{"formula": "rhombohedral β-CuCNS", "case": "Cu-site Ru, 1 out of 8", "xc": "PBEsol+DMFT", "maximum PM-phase persistent d-shell moment [Bohr magnetons]": 2.355, "highest instantaneous on-site magnetic moment of the d electrons [Bohr magnetons]": 2.524}